Mn2GaAl (P4/mmm) / r2SCAN / interband imaginary permittivity ε″ at 3 eV: 15 / interband imaginary permittivity ε″ at 5 eV: 8.9